{"formula": "TS2 structure on the Ge–Se cleavage pathway of GeH2(OH)-SeGeH3 (a molecular model of GeSe) reacting with HF in water", "case": "3 further explicit waters, etchant at 1 mol/L, associative path; at this point: Ge-Se breaks", "xc": "ωB97M-V/SMD//B3LYP-D4", "Ge-Se Wiberg bond order (bond to the leaving group)": 0.07, "intrinsic atomic orbital charge on the central Ge [e]": 1.24, "intrinsic atomic orbital charge on the leaving Se [e]": -0.84}